V_O near the interface of orthorhombic HfO2 with its (100) face on amorphous SiO2, d = 3.0 Å from interface 1 into a-SiO2, local coordination 2 × Si by HSE06 (remark: one site in one model; shallow levels aren't counted) → stable charge with the Fermi level at the VBM of orthorhombic HfO2 2 e, stable charge with the Fermi level at the CBM of orthorhombic HfO2 0.00 e